{"formula": "Si vacancy near the interface of HfO2/SiO2 on Si0.75Ge0.25(001) strained in-plane to Si", "case": "3.1 Å from interface 4 toward the Si0.75Ge0.25 bulk, bottom (001) Si0.75Ge0.25/SiO2 boundary, bonds to 2 Ge + 2 Si", "xc": "TASK", "remark": "one site in one model; a nearby site is lower; a lower state of another sort isn't counted; not converged with the cell's size; the same calculation in HSE06 missed its lab check", "energy of the 0/-1 transition level relative to the valence-band edge of Si0.75Ge0.25 [eV]": 0.14}